At the SCAN+rVV10 level, a substitutional gallium impurity at the thallium site in AuTlS$_2$ [P4/mbm, #127] (on 1 of 8 sublattice sites) (remark: doubtful: it includes the strain energy of another functional's geometry) shows an energy of substitution of 0.90 eV. At the PET-OMAD-S (machine-learned potential) level, C substituting for Si in thortveitite (Sc2Si2O7) [C2/m] (1 in 6) shows an energy of substitution of 6.01 eV. According to DFT-LDA, a substitutional tungsten impurity at the hafnium site in MgHf$_2$Ni$_9$ [P4/mmm, #123] (on 1 of 8 sublattice sites) (remark: doubtful: it includes the strain energy of another functional's geometry) has an energy of substitution of 1.19 eV. At the PET-MAD-S 1.6 (machine-learned potential) level, a substitutional tellurium impurity at the selenium site (site 6 of 7) in Ti$_2$Pt$_2$SSe$_7$ [P3m1, #156] (on 1 of 21 sublattice sites) (remark: doubtful: it includes the strain energy of another functional's geometry) shows an energy of substitution of 0.64 eV. According to r2SCAN+SOC, Hf substituting for Ti (next to 3 C) in Ti5Al2C2N [R-3m] (1 in 20) has an energy of substitution of 0.34 eV. At the r2SCAN+SOC level, a substitutional tin impurity at the lead site (site 1 of 8) in Pb$_8$S$_3$Se$_3$Te$_2$ [Pm, #6] (on 1 of 16 sublattice sites) (remark: doubtful: it includes the strain energy of another functional's geometry) shows an energy of substitution of 0.23 eV. At the MACE-MPA-0 (machine-learned potential) level, a substitutional cobalt impurity at the platinum site in fluorite-type PtSn$_2$ (on 1 of 8 sublattice sites) shows an energy of substitution of 1.13 eV. According to HSE06 hybrid DFT, Co substituting for Cu in orthorhombic CuGeO3 [Pmma] (1 in 6) (remark: not the ground state; doubtful: it includes the strain energy of another functional's geometry) has an energy of substitution of -1.38 eV. According to HSE06 hybrid DFT, a substitutional platinum impurity at the copper site in CaScCuSe$_3$ [Cmcm, #63] (on 1 of 6 sublattice sites) (remark: doubtful: it includes the strain energy of another functional's geometry) has an energy of substitution of 1.39 eV. At the r2SCAN+rVV10 level, a substitutional nickel impurity at the chromium site in Cr$_3$Ge [Pm$\bar{3}$n, #223] (on 1 of 24 sublattice sites) shows an energy of substitution of 0.65 eV. According to r2SCAN+rVV10, a substitutional phosphorus impurity at the silicon site (site 2 of 5) in Sn$_2$Si$_5$ [C2/m, #12] (on 1 of 30 sublattice sites) has an energy of substitution of 0.46 eV. According to DFT (PBEsol), a substitutional indium impurity at the silicon site (next to 3 C) in Ge$_2$SiC [Pm, #6] (on 1 of 6 sublattice sites) has an energy of substitution of 0.63 eV. At the r2SCAN+SOC level, a substitutional lead impurity at the bismuth site in Y$_4$GeBiSe$_2$ [P2/m, #10] (on 1 of 4 sublattice sites) (remark: doubtful: it includes the strain energy of another functional's geometry) shows an energy of substitution of 0.56 eV. At the DFT (PBEsol) level, a substitutional strontium impurity at the potassium site in Rb$_4$K$_2$Fe$_2$O$_5$ [Cm, #8] (on 1 of 4 sublattice sites) shows an energy of substitution of -0.56 eV. At the PET-MAD-S 1.6 (machine-learned potential) level, a substitutional silver impurity at the indium site in Zr$_2$InC [R$\bar{3}$m, #166] (on 1 of 7 sublattice sites) shows an energy of substitution of 1.04 eV. At the HSE06 hybrid DFT level, Pb substituting for Ge in Cs2GeSb2 [C2/c] (1 in 6) (remark: doubtful: it includes the strain energy of another functional's geometry) shows an energy of substitution of 0.29 eV.